hafnium oxide(100) surface (Pca2_1), slab thickness = 10.4 Å
functional: DFT-PBEsol
surface energy per unit area: 1.59 J/m²

BSbO4 (I-4), (100) surface, 9.6 Å film
functional: HSE06@PBE
calculated E_g^dir: 4.592 eV

Sb4Se3Te3 (C2/m), sheet, 1 layer
functional: DFT-HSE06
EA: 4.39 eV

MnP-type palladium monosilicide(010) surface (Pnma), slab thickness = 3.5 Å
functional: DFT-PBE
DOS near E_F (about ±0.2 eV): 0.477 states/eV per atom